We ran r2SCAN on a substitutional magnesium impurity at the niobium site in Nb2GaC MAX phase (substitution level 1/16) and found that its substitution energy is 1.44 eV.